Simulation summary

* h-BN: rev-vdW-DF2 min. optical phonon freq. at Γ (imag. as negative) 49.76 1/cm
* Mn2Fe2Ni (I4mm), -0.5% uniaxial strain along [001]: PBEsol (remark: doubtful) electronic density of states near the Fermi level (within about 0.2 eV) 1.048 states/eV per atom, spin polarization near EF 24.70 %, largest on-site spin moment 2.302 μ_B, strain energy Es 0.179 meV per atom, uniaxial tensile stress (negative in compression) -1.128 GPa
* Sc2O (P63mc): BEEF-vdW volume per atom 15.8 A^3/atom
* LiNbTe2 (P63/mmc): PBEsol average electron effective mass 0.45 m_e